DFT results

At the LDA level, Mo1 Se3 Te3 W2 in #8 (remark: doubtful: it includes the strain energy of another functional's geometry) shows an energy of mixing from MoSeTe and WSeTe in the R3m structure of -1.630 meV/atom.